Computed values

Compound, Symmetry, System, Method, Remark, Result
Li-Y-In compound Li2Y5In9, "P4/nmm, No. 129", "neutral Y monovacancy (V(Y)), 2c site (0.25, 0.25, 0.67), under Y-rich conditions", DFT (r2SCAN), -, defect formation enthalpy ΔHf 1.9 eV
Cu2AgSbSe4, "I-42m, No. 121", "(102)-oriented surface, outermost layer 2 Se, subsurface AgCu2Sb", DFT (r2SCAN), -, WF 5.4 eV
barium magnesium carbonate (BaMg(CO3)2), "R-3, No. 148", O interstitial (O(i)), r2SCAN with HSE06 band edges, further charges may be stable, transition level ε(2−/0) measured from the VBM 2.60 eV; transition level ε(2−/0) measured down from the CBM 3.65 eV
DyFeO3 orthoferrite, -, "(100)-oriented surface, outermost layer 2 O, subsurface Dy, from the bulk band edges", r2SCAN+U, 4f levels left out, valence band maximum below the vacuum level 6.3 eV
BiSrO2Br, "Cmcm, No. 63", "Sr-site La (La(Sr)), under the most favorable growth conditions for the defect", r2SCAN with HSE06 band edges, further charges may be stable, defect formation energy of the +1 charge state for EF at the valence band edge -2.08 eV; defect formation energy of the 0 charge state for EF at the valence band edge 1.48 eV; defect formation energy of the -1 charge state for EF at the valence band edge 5.89 eV
CdAg2SiTe2Se2, "C2, No. 5", Cd monovacancy (V(Cd)), r2SCAN+rVV10 with HSE06 band edges, -, N_unpaired (q = 0) 0.00; N_unpaired (q = -1) 1; N_unpaired (q = -2) 0.00
orthorhombic perovskite TmLaO3, -, Tm interstitial (Tm(i)), r2SCAN with HSE06 band edges, -, non-4f unpaired-electron count for net charge +3 0.00; non-4f unpaired-electron count for net charge +2 1; non-4f unpaired-electron count for net charge 0 1
Hf-Pt-Al compound Hf6PtAl2, "P-62m, No. 189", "(11-20)-oriented surface, outermost layer 2 Hf, subsurface PtAl2", DFT (r2SCAN), -, WF 3.6 eV
orthorhombic ZWP, -, "O-site C (C(O)), 8d site (0.07, 0.35, 0.87)", hybrid DFT (HSE06), -, transition level ε(3+/4+) measured from the VBM 1.67 eV; transition level ε(3+/4+) measured down from the CBM 3.61 eV; transition level ε(0/1+) measured from the VBM 2.86 eV; donor ionization energy (0/1+) 2.42 eV; acceptor ionization energy (1−/0) 3.30 eV; transition level ε(1−/0) measured down from the CBM 1.97 eV
lutetium yttrium oxide LuY3O6, "C2, No. 5", "O monovacancy (V(O)), 4c position, (x, y, z) = (0.14, 0.38, 0.26)", r2SCAN with HSE06 band edges, -, N_unpaired (q = +2) 0.00; N_unpaired (q = +1) 1; N_unpaired (q = 0) 0.00; N_unpaired (q = -1) 1
GeAs2O4, "P21/c, No. 14", "O-site F (F(O)), at (0.17, 0.7, 0.52) on a 4e lattice site", hybrid DFT (HSE06), further charges may be stable, transition level ε(0/1+) measured from the VBM 1.94 eV; donor ionization energy (0/1+) 2.04 eV; acceptor ionization energy (1−/0) 2.53 eV; transition level ε(1−/0) measured down from the CBM 1.45 eV
niobium palladium arsenide Nb9PdAs7, "P-6, No. 174", "(10-10)-oriented surface, outermost layer Nb (out of NbAs), subsurface Nb and, on the other side, outermost layer As (out of NbAs), subsurface As", DFT (r2SCAN), -, surface energy γ̄ (mean of top and bottom surfaces) 1.71 J m⁻²; mean tensile surface stress τ (in-plane average) 0.1 N/m